Calculated properties

We ran DFT (r2SCAN) on monoclinic HfTa2W8 [C2/m, #12] (+1.5% uniaxial strain along [001], other dimensions held) and found that its mean distance to the nearest neighbour is 2.757 Å, its shortest distance from Ta to its first shell of neighbours is 2.739 Å and its longest distance from Ta to its first shell of neighbours is 3.270 Å.

We ran PET-OMat-S (machine-learned potential) on hexagonal ScCuPb [P63mc, #186] and found that its shear modulus (Hill average) is 45.15 GPa, its Young's modulus (Hill average) is 113.0 GPa, its elastic constant C11 is 142.8 GPa, its elastic constant C12 is 62.34 GPa, its elastic constant C13 is 42.41 GPa and its elastic constant C33 is 112.6 GPa.

When Hf4MoS8Te2 [P3m1] is calculated with DFT (PBEsol), the density of states within about 0.4 eV of the Fermi level is 0.328 states/eV per atom.

When cubic Sc2Ti2O7 [Fd-3m, #227] is calculated with rigid-ion Morse (force field), the lowest optical phonon at the zone centre (negative if imaginary) is -119.6 cm⁻¹.

When monoclinic Fe4Pt3Mn [C2/m, #12] is calculated with hybrid DFT (HSE06), the calculated band gap is 0.00 eV.

We ran DFT (PBEsol) on tetragonal Cu2SrSnSe4 [I-42m, #121] (at 2 GPa) and found that its volume is 23.0 Å³/atom.

When tetragonal MnPd2Pt9 [P4/mmm, #123] is calculated with MACE-MPA-0 (machine-learned potential), the shear modulus (Hill average) is 67.93 GPa, the Young's modulus (Hill average) is 185.5 GPa, the elastic constant C11 is 287.4 GPa, the elastic constant C12 is 203.4 GPa, the elastic constant C13 is 197.9 GPa and the elastic constant C33 is 293.1 GPa.

We ran r2SCAN+rVV10 on trigonal Hf3SnSe7Te [P3m1, #156] (+0.8% biaxial strain in the (0001) plane) and found that its strain normal to the (0001) plane is -0.451 %.